Simulation summary

At the r²SCAN level, Ca3Ag4Al7 (space group P-1) shows a lattice parameter a of 4.385 Å, a cell parameter along the b axis of 8.310 Å and a c-axis lattice parameter of 8.612 Å.